Calculated properties

| crystal | symmetry | functional | remark | magnetic moment [μB per atom] |
|---|---|---|---|---|
| NaMn2F6 | R3 | r2SCAN+U | the magnetic order is undecided | 0.00 |
| Mg₃AsP | P3m1 | DFT (r2SCAN) | - | 0.00 |
| KMnRhS₃ | R3m | DFT (r2SCAN) | - | 0.00 |
| Tl₆ThI₁₀ | C2/m | r2SCAN+rVV10 | - | 0.00 |
| rhenium tetrafluoride | Cmce | r2SCAN+rVV10 | - | 0.00 |
| CaMgZn₄N₄ | P3̄m1 | hybrid DFT (HSE06) | - | 0.00 |
| RbCuSe | Cmcm | DFT (r2SCAN) | - | 0.00 |
| thallium(I) orthovanadate | P6₃ | DFT-PBE | - | 0.00 |
| La₃Te₄ | C2/m | DFT (r2SCAN) | - | 0.00 |
| BaMg2Cu2 | I4/mmm | DFT-PBE | - | 0.00 |
| Ba₂SrV₂O₈ | C2/m | DFT (r2SCAN) | - | 0.00 |
| TlTaO4 | I41/a | hybrid DFT (HSE06) | - | 0.00 |
| SrNi(CN)2 | I41/amd | DFT (r2SCAN) | - | 0.00 |
| (AsH₂Cl)(PH₂Cl) | P1 | DFT (r2SCAN) | - | 0.00 |
| chromium(II) fluoride | Pbcn | r2SCAN+U+rVV10 | - | 1.33 |
| CaMgZr₂N₄ | R3̄m | DFT (r2SCAN) | - | 0.00 |
| niobium oxynitride | P4/nmm | r2SCAN+rVV10 | - | 0.00 |
| Na₄P₂Se₆ | Cmce | DFT (r2SCAN) | - | 0.00 |
| Mn₃Cr₂O₆ | C2/m | r2SCAN+U | the magnetic order is undecided | 1.00 |
| Ba₃(BO₃)As | P6₃/mmc | r2SCAN+rVV10 | - | 0.00 |
| MnPdCl₆ | P3̄1m | r2SCAN+U+rVV10 | the magnetic order is undecided | 0.00 |
| BaCaSn | P6₃/mmc | optB86b-vdW | - | 0.00 |
| CsCu₂I₃ | F4̄3m | r2SCAN+rVV10 | - | 0.00 |
| GdPd₆Ag | P4/mmm | DFT (r2SCAN) | the magnetic order is undecided | 0.00 |